Calculated properties

1. germanium, P$_{\mathrm{Ge}}$–Bi$_{\mathrm{Ge}}$, in its lowest form at each charge: DD-r²SCAN (remark: the pair may not be bound) E(2+/0) - E$_{VBM}$ 0.19 eV, pressure coefficient of ε(+2/0) − E$_V$ -11 meV/GPa, d[E$_C$ − ε(+2/0)]/dP 60 meV/GPa
2. Y on Mo's site beside a vacancy of S in free-standing monolayer 2H-MoS2: DFT-HSE06 (remark: a charge is only barely stable; such values missed their lab check) E(1-/2-) - E$_{VBM}$ 2.10 eV, E$_{CBM}$ - E(1-/2-) 0.12 eV, position of the -1/-2 defect transition level relative to E$_{vac}$ -4.27 eV
3. MgZnSe$_2$ (P$\bar{4}$m2, #115), Si$_{\mathrm{i}}$ center, an ordered alloy: r²SCAN+rVV10 with HSE06 band edges (remark: a lower state may be missing; a charge may not be stable; the host's gap may be too narrow) E(2+/1+) - E$_{VBM}$ 1.41 eV, E$_{CBM}$ - E(2+/1+) 1.53 eV, E(1+/0) - E$_{VBM}$ 1.58 eV, E$_{CBM}$ - E(1+/0) 1.36 eV, E(0/2-) - E$_{VBM}$ 2.82 eV, E$_{CBM}$ - E(0/2-) 0.12 eV
4. Al$_7$BN$_8$ (Cm, #8), Be$_{\mathrm{Al}}$ center, an ordered alloy, on the 4b site with 4 N neighbours at a mean 1.90 Å: DD-RSH-CAM (remark: this method missed its lab check) E(3+/2+) - E$_{VBM}$ 0.43 eV, E$_{CBM}$ - E(3+/2+) 5.47 eV, E(2+/1+) - E$_{VBM}$ 1.35 eV, E$_{CBM}$ - E(2+/1+) 4.54 eV, E(1+/1-) - E$_{VBM}$ 2.48 eV, E$_{CBM}$ - E(1+/1-) 3.41 eV
5. baddeleyite-type hafnium oxide, La$_{\mathrm{Hf}}$–C$_{\mathrm{O}}$, on the O site with 3 Hf neighbours at a mean 2.08 Å, net spin 0 μB at charge +3 and 1 μB at charge +2: DD-r²SCAN (remark: it has rearranged away from the named sites) E(3+/2+) - E$_{VBM}$ 3.39 eV, E$_{CBM}$ - E(3+/2+) 3.19 eV
6. β-gallium oxide (C2/m, #12), Zr$_{\mathrm{Ga}}$–C$_{\mathrm{O}}$, in its lowest form at each charge: DFT-r2SCAN (remark: the pair may not be bound; its two charges lie on unlike sites or axes; not checked against measurements) E(1+/1-) - E$_{VBM}$ 2.36 eV, pressure coefficient of ε(+1/-1) − E$_V$ 19 meV/GPa, d[E$_C$ − ε(+1/-1)]/dP 26 meV/GPa
7. zinc oxide, S$_{\mathrm{O}}$–Cu$_{\mathrm{Zn}}$, in its lowest form at each charge: DFT-r2SCAN (remark: not checked against measurements) E(1+/0) - E$_{VBM}$ 0.17 eV, pressure coefficient of ε(+1/0) − E$_V$ -6 meV/GPa, d[E$_C$ − ε(+1/0)]/dP 17 meV/GPa
8. zinc-blende GaAs (F-43m), Si on As's site next to a vacancy of As, net spin 1 μB at charge -1 and 0 μB at charge -2, in a metastable form at charge -1: DD-r²SCAN (remark: one charge is never the lowest (negative U); the pair isn't bound at some charges) E(1-/2-) - E$_{VBM}$ 1.01 eV, E$_{CBM}$ - E(1-/2-) 0.34 eV
9. IGZO (P2/m, #10), F$_{\mathrm{i}}$–Li$_{\mathrm{Zn}}$, with its cations ordered, net spin 3 μB at charge +1 and 2 μB at charge 0, in a metastable form at charge 0: DFT-HSE06 (remark: the same atoms are lower as another defect) E(1+/0) - E$_{VBM}$ 0.30 eV, E$_{CBM}$ - E(1+/0) 2.72 eV
10. rhombohedral yttrium oxyfluoride, Re$_{\mathrm{Y}}$ center: DFT-HSE06 (remark: spin-orbit coupling matters here, and is left out; less sure for a partly filled d or f shell; a charge may not be stable; the host's gap may be too narrow) E(1+/0) - E$_{VBM}$ 4.03 eV, E$_{CBM}$ - E(1+/0) 2.61 eV, E(0/1-) - E$_{VBM}$ 4.05 eV, E$_{CBM}$ - E(0/1-) 2.59 eV
11. silicon, N$_{\mathrm{i}}$–Ge$_{\mathrm{Si}}$, net spin 1 μB at charge 0 and 0 μB at charge -1, in a metastable form at charge -1: DFT-HSE06 E(0/1-) - E$_{VBM}$ 1.04 eV, E$_{CBM}$ - E(0/1-) 0.10 eV
12. rutile tin dioxide, Pd$_{\mathrm{Sn}}$ center, in its lowest form at each charge: HSEsol (remark: not checked against measurements) E(0/1-) - E$_{VBM}$ 2.99 eV, pressure coefficient of ε(0/-1) − E$_V$ 28 meV/GPa, d[E$_C$ − ε(0/-1)]/dP 25 meV/GPa